{"compound": "first transition state in the aqueous cleavage of the Si-C bond of SiF3-CH3 (a cluster model of a low-k organosilicate) by water (helped by ethylenediamine)", "system": "3 further explicit waters, etchant at 1 mol/L, associative path; at this point: Si-O forms and H transfer", "method": "B3LYP-D4/C-PCM", "distance between the central Si and the leaving C [Å]": 1.819, "magnitude of the imaginary wavenumber [cm-1]": 48, "interatomic distance r(Si-O) for the developing bond [Å]": 2.943, "angle between the forming bond and the leaving-group bond [deg]": 80}